formula & symmetry & case & method & theoretical band-gap energy [eV] \\
\hline
Cs$_{2}$AuBi & #63 & (100) in-plane biaxial strain of -3% & hybrid DFT (HSE06) & 1.5 \\